First-principles data

## tetragonal Pt7Cu5 [P4mm, #99]
r2SCAN-L results
mean density of states in a window of roughly ±0.4 eV centred on EF: 0.985 states/eV per atom

## tetragonal ordered FeNi6Al0.5Ga0.5 [I4/mmm, #139]
DFT (LDA) results
mean density of states in a window of roughly ±0.4 eV centred on EF: 0.861 states/eV per atom
spin polarisation of the electronic states near the Fermi level: -29.04 %
max. atomic spin moment ms: 2.726 μ_B

## tetragonal ZrNbZn6 [P4/mmm, #123], neutral Zr vacancy, 32-atom supercell
DFT (PBEsol) results
mean density of states in a window of roughly ±0.4 eV centred on EF: 0.583 states/eV per atom

## tetragonal Pt4Ag5 [I4/mmm, #139], Cu dopant on a Pt site, 1 out of 12
DFT (r2SCAN) results
mean density of states in a window of roughly ±0.4 eV centred on EF: 0.522 states/eV per atom

## hexagonal La2PdAs2 [P6_3/mmc, #194]
OFR2 results
mean density of states in a window of roughly ±0.4 eV centred on EF: 0.236 states/eV per atom

## Mo2ReS5Te [Cm], Bi substituting for Te, 1 in 4
MS-PBEl results
mean density of states in a window of roughly ±0.4 eV centred on EF: 0.263 states/eV per atom

## Ta7Mo [C2/m]
hybrid DFT (HSE06) results
mean density of states in a window of roughly ±0.4 eV centred on EF: 0.961 states/eV per atom

## B2 RhGa [Pm-3m, #221], neutral antisite Rh on the Ga sublattice, 32-atom supercell
OFR2 results
mean density of states in a window of roughly ±0.4 eV centred on EF: 0.436 states/eV per atom

## monoclinic In3Ga3N5As [Cm, #8]
DFT (PBEsol) results
mean density of states in a window of roughly ±0.4 eV centred on EF: 0.087 states/eV per atom

## triclinic ordered CuTe0.25Se0.25S0.5 [P1, #1]
HSE12s results
mean density of states in a window of roughly ±0.4 eV centred on EF: 0.079 states/eV per atom

## CaCuSb [P63/mmc], Sn substituting for Sb, 1 in 8
DFT (PBEsol) results
mean density of states in a window of roughly ±0.4 eV centred on EF: 0.175 states/eV per atom

## monoclinic La3Co2Ni4 [C2/m, #12], Ba dopant on a La site (site 2 of 2), 1 out of 9
DFT (PBEsol) results
mean density of states in a window of roughly ±0.4 eV centred on EF: 0.908 states/eV per atom